{"formula": "(101) surface of α-cristobalite SiO2 with 4.9 Q³ silanols/nm²", "case": "band of the bend of CH bonded to two C and Hf (mixed with the C-C stretch of CH bonded to two C and Hf; the highest in wavenumber of 6 such; 2 modes per cell) at the reacting site after the step O-H* + HfCp(NMe2)3 → O-Hf(C5H5)(NMe2)2* + HNMe2, in-plane cell area of 1.6 nm²", "xc": "PBEsol", "remark": "not checked against measurements; the product may have lower forms; rough, from few k-points", "infrared band strength per cell, summed over the two in-plane axes [km/mol]": 5.0}
{"formula": "otherwise H-covered Si(001)-2×1", "case": "band of the twist of SiH2 bonded to Cl and Sn (one mode per cell) at the reacting site after the step SiH2Cl2(g) → SiH2Cl* + Cl* (at the two atoms of one dimer (bare Si and bare Sn)), 2.4 nm² cell", "xc": "r2SCAN+rVV10", "remark": "not checked against measurements; this method's intensities are noisy on Si and Ge, and weak ones by twofold or more; the product may have lower forms", "IR intensity per cell from the dynamic dipole normal to the surface [km/mol]": 0.6}